| formula | space group | system | functional | remark | result |
|---|---|---|---|---|---|
| Mg2CdSe2Te | No. 36 | (100) surface, slab thickness = 6.5 Å | PBEsol+D3 | - | electron affinity 3.16 eV |
| Cu3InO6 | No. 65 | Zn_Cu (4-fold site), on 1 of 9 sublattice sites | r²SCAN | - | density of electronic states g(E) within roughly 0.4 eV on either side of the Fermi level 0.255 states/eV per atom; near-EF spin polarization -5.36 %; net magnetic moment of the simulation cell (spin only) 10.72 μB; maximum spin magnetic moment on a single atom 0.936 μB |
| YZrP2 | R-3m | - | PET-OMat-S (machine-learned potential) | - | C44 89.17 GPa; Poisson's ratio νH in the Hill approximation 0.244; vL (polycrystal) 6.194 km s⁻¹; polycrystalline transverse sound velocity 3.605 km s⁻¹; Debye temperature from elastic wave velocities 436.2 K |
| TiVZn4 | P4/mmm | (110) surface, 7.7 Å film | GGA-PBEsol | - | mean NN distance 2.585 Å; slab thickness d between the centres of the outermost atoms 5.927 Å; minimum nearest-neighbour distance 2.509 Å |
| Ag2SbAlTe4 | No. 82 | Zn_Ag (site 2 of 2), on 1 of 10 sublattice sites | r²SCAN | - | unit-cell edge length a 6.511 Å; c-axis lattice parameter 12.54 Å; average of the 4 shortest interatomic distances from the doping site 2.622 Å; ΔV/V (per-atom volumes) -2.357 % |
| Cs3RbLi4Si2O8 | P1 | - | r²SCAN | - | V/N 15.4 A^3/atom |
| digallium pentatelluride (Ga2Te5) | No. 87 | Rh_Ga, on 1 of 8 sublattice sites | HSE06 | doubtful: it includes the strain energy of another functional's geometry | substitutional energy 1.12 eV |
| Y5InGa2 | Fmmm | Hg substituting for In, 1 in 4 | LDA | - | density of electronic states g(E) within roughly 0.4 eV on either side of the Fermi level 1.082 states/eV per atom |
| iridium tetrafluoride (IrF4) | No. 43 | (010) surface, slab thickness = 9.5 Å | HSE06 | - | net spin moment 0.40 μB per atom |
| M'-yttrium tantalate | No. 13 | Sr_Y, on 1 of 4 sublattice sites | N12 | - | net magnetic moment of the simulation cell (spin only) 0.945 μB; maximum spin magnetic moment on a single atom 0.082 μB |
| TiNb2 | No. 139 | Hf_Ti, on 1 of 9 sublattice sites | GGA-PBEsol | - | density of electronic states g(E) within roughly 0.4 eV on either side of the Fermi level 1.536 states/eV per atom |
| HfZr3NbN5 | No. 160 | v_Zr (q = 0) (site 3 of 3), supercell of 30 atoms | GGA-PBEsol | - | density of electronic states g(E) within roughly 0.4 eV on either side of the Fermi level 0.324 states/eV per atom |
| SrCa2Te3 | No. 164 | (11-20) surface, slab thickness = 13.6 Å | r²SCAN | - | electron affinity 2.57 eV |
| Y3FeAg | - | (010) film, slab thickness of about 8 Å, indexed in the ordered cell, Ag atoms nearest the surface replaced with Zn | HSE06 | - | calculated band gap 0.00 eV |
| Cu3Sn | No. 194 | (10-10) surface, slab thickness = 14.3 Å | r²SCAN | - | mean NN distance 2.567 Å; slab thickness d between the centres of the outermost atoms 12.90 Å; minimum nearest-neighbour distance 2.458 Å |
| germanium (Ge) | No. 96 | - | HSE06 | - | calculated max. energy gap near EF 0.938 eV; calculated E_gap (HOMO-LUMO) 0.938 eV |
| V2CdBr6 | - | neutral V-on-Br antisite (next to 3 V) in a sheet, 27-atom cell | LDA | not the ground state; doubtful | electron affinity 4.27 eV |
| Pd12CuSn3 | P4/mmm | - | r²SCAN | - | density of electronic states g(E) within roughly 0.4 eV on either side of the Fermi level 0.651 states/eV per atom |
| Ta3WMo8 | No. 71 | - | EAM (force field) | - | min. optical phonon freq. at Γ (imag. as negative) 104.7 cm^-1 |
| CsMg3CdAs3 | No. 25 | v_Cs (q = 0), supercell size: 32 atoms, reference: pure elements | GGA-PBEsol | - | ΔEf 2.94 eV |
| BeCd3S4 | No. 121 | - | r2SCAN+rVV10 | - | heat of formation -0.93 eV/atom |
| TaNi4Ga | No. 12 | (010) surface, slab thickness = 3.9 Å | GGA-PBEsol | - | surface energy γ 2.78 J/m² |
| Ti3Ta4NbC4 | No. 156 | Ta_i (q = 0), supercell of 48 atoms | SCAN+rVV10 | - | density of electronic states g(E) within roughly 0.4 eV on either side of the Fermi level 0.525 states/eV per atom |
| SnGe11 | No. 21 | Ge_i (q = 0), Sn-rich case, periodic cell with 24 atoms | GGA-PBEsol | doubtful | ΔEf 2.78 eV |
| Sc2BiSbO8 | Immm | - | GGA-PBEsol | - | vL (polycrystal) 6.737 km s⁻¹; polycrystalline transverse sound velocity 3.630 km s⁻¹; Debye temperature from elastic wave velocities 522.0 K |
| NiBi2PtO6 | No. 146 | v_O (q = 0) (2-fold site), supercell of 30 atoms | r2SCAN+rVV10 | - | net magnetic moment of the simulation cell (spin only) 6 μB; maximum spin magnetic moment on a single atom 1.633 μB |
| CaCdPH | No. 186 | - | r²SCAN | - | calculated max. energy gap near EF 1.472 eV; calculated E_gap (HOMO-LUMO) 1.472 eV |
| YPtAu2 | No. 119 | Pt_i (q = 0), supercell size: 36 atoms, reference: pure elements | HSE06 | doubtful: it includes the strain energy of another functional's geometry | ΔEf 2.05 eV |
| Pd8AgZn2 | No. 12 | (100) surface, slab thickness = 6.5 Å | HSE06 | doubtful: the average over energy may be far from the value at the Fermi level itself, and can even change the other way | density of electronic states g(E) within roughly 0.2 eV on either side of the Fermi level 0.425 states/eV per atom |
| Ba2Sn3O8 | C2/m | - | r²SCAN | - | effective mass of electrons 0.38 m0 |
| W2STe3 | No. 6 | sheet, 1-layer slab | r2SCAN+D3(BJ) | - | heat of formation -0.21 eV/atom |
| Ba2SrReO6 | No. 12 | - | HSE06 | doubtful: it includes the strain energy of another functional's geometry | heat of formation -2.43 eV/atom |